DFT results

a-SiO$_2$ (1.4 free OH nm⁻²), etch step (*O)3Si(OH) + H2O(g) + H2O(g) → (*O)2Si(OH)2 + *OH + H2O(g) (H2O breaking the Si-O back bond, with a second H2O as the proton's relay), surface Si with pre-reaction bonds to O of 1.62, 1.63, 1.65 and 1.66 Å, of which the 1.66 Å one breaks, lateral cell area 1.45 nm² / r²SCAN+rVV10 (remark: one patch of a glass that a learned potential made; one site of one small amorphous model; the surface is metastable, as it has a lower form) / zero-point correction to the activation barrier (from the adsorbed state): -0.04 eV / zero-point correction to the transition-state energy (relative to the separated reactants): 0.20 eV / zero-point correction to the co-adsorption energy of both molecules before reaction: 0.24 eV / zero-point correction to the reaction energy (from the separated reactants to the separated products): 0.13 eV